Simulation summary

| crystal | symmetry | functional | remark | energy of formation [eV/atom] |
|---|---|---|---|---|
| RhMo2Ti2 | I4/mmm | HSE06 | doubtful: it includes the strain energy of another functional's geometry | -0.56 |
| NiSi2P3 | Imm2 | HSE06 | doubtful: it includes the strain energy of another functional's geometry | -0.31 |
| ordered Al2Hf0.5Ti0.5O5 | Amm2 | PBEsol | - | -3.19 |
| In2GeS | I-42d | HSE06 | - | -0.29 |
| SrBaF4 | R-3m | PBEsol+D3 | - | -4.16 |
| Sn2InAg | P4/mmm | RPA@r²SCAN | - | 0.08 |
| Zn2RuNb | P4/mmm | PET-MAD-S 1.6 (machine-learned potential) | - | -0.13 |
| MoWTiTa | F-43m | r2SCAN | - | -0.05 |
| K3H3Br2ClI3 | P1 | r2SCAN | - | -1.10 |
| MoV | Cmm2 | PET-OMAD-S (machine-learned potential) | - | -0.08 |
| CdRb2GeS4 | I-4 | MACE-MPA-0 (machine-learned potential) | - | -0.84 |
| MgAg2GeSe4 | I-42m | SCAN | - | -0.49 |